Simulation summary

Na2CN2 (C2/m), (100) surface, 7.1 Å film | sX-LDA | calculated band gap: 2.67 eV
K3Cl2I (P-3m1, No. 164) | LDA | calculated band gap: 3.26 eV
yttrium bismuth selenide Y5Bi4Se (I4/m, No. 87) | HSE06 | calculated band gap: 0.00 eV
cesium gold phosphide Cs5AuP2 (R-3m, No. 166) | mBJ | calculated band gap: 1.29 eV